First-principles data

Compound, Case, Method, E_vac − E_VBM [eV]
CuCl, nanosheet, LDA, 5.61
GeS2, "nanosheet, ε_yy = +3%, other strain components zero, y in-plane and ⊥ shortest lattice vector", r2SCAN, 5.95